Calculated properties

Calculations on a neutral Co vacancy in ZrCoZn4 (Pmma) (24-atom cell, from the pure elements) with HSE06 (remark: doubtful: it includes the strain energy of another functional's geometry) yield a defect formation energy of -0.5 eV.
Calculations on the (110) surface of Ag2GeTe3 (Cmc21) (19.8 Å film) with PBEsol yield an electron affinity of 4.5 eV.
With PBEsol, we obtain for Ti4Ni2Al5 (P2/m, No. 10) an energy of formation of -0.4 eV/atom.
With HSE06, we obtain for a neutral F interstitial in TiV2MoO10 (P4) (28-atom cell, from the pure elements) (remark: doubtful: it includes the strain energy of another functional's geometry) a defect formation energy of -0.4 eV.
With r2SCAN, we obtain for the (0 1 0) RbNa4I5 surface (C2/m, No. 12) (9.3 Å film) a surface energy of 0.2 J/m2.
With SCAN+rVV10, we obtain for SrHf14Si9 (C2/m, No. 12) (middle pair) a density of states within about 0.4 eV of the Fermi level of 0.515 states/eV per atom.
With BEEF-vdW, we obtain for Hf3NbCN2 (I4mm, No. 107) a density of states within about 0.2 eV of the Fermi level of 0.379 states/eV per atom.
Calculations on Hf2SnSe5Te (Cm, No. 8) with r2SCAN+rVV10 yield a computed gap between filled and empty levels of 0.132 eV.
Calculations on Cd substituting for Bi in BaPd4Bi2 (P42/mnm) (1 in 8) with PBEsol yield a density of states within about 0.4 eV of the Fermi level of 0.546 states/eV per atom.
Calculations on a Zn-for-Ge substitution (ZnGe) in NbGe2 (P3212, No. 153) (1 in 18) with LDA yield a density of states within about 0.4 eV of the Fermi level of 0.342 states/eV per atom.
Calculations on Na6CdGe2 (C2/m, No. 12) with LDA yield a density of states within about 0.4 eV of the Fermi level of 0.199 states/eV per atom.
With LDA, we obtain for an Au-for-Ir substitution (AuIr) in Nb6IrNi (Pm-3, No. 200) (1 in 4) (remark: doubtful: it includes the strain energy of another functional's geometry) a substitution energy of 1.4 eV.
Calculations on TiRhCu2 (I4/mmm, No. 139) with MACE-MPA-0 (machine-learned potential) yield a lowest optical phonon at the zone centre (negative if imaginary) of 152.4 cm⁻¹.
Calculations on a neutral Rh-on-Hf antisite defect (RhHf) in HfRuRhIn (F-43m, No. 216) (32-atom cell) with optB88-vdW (remark: doubtful: the average over energy may be far from the value at the Fermi level itself, and can even change the other way) yield a density of states within about 0.4 eV of the Fermi level of 0.356 states/eV per atom.
Calculations on a neutral Sc vacancy (site 1 of 3) in Y2Sc3InN6 (Pm) (24-atom cell) with LAK (remark: doubtful: the moment doesn't fit the electron count, so bands are partly filled on this k-mesh) yield a net spin moment of the cell of 2.821 μB and a largest spin moment on one atom of 0.396 μB.
With r2SCAN, we obtain for Ba3STeSe (P2/m, No. 10) a bulk modulus of 37 GPa.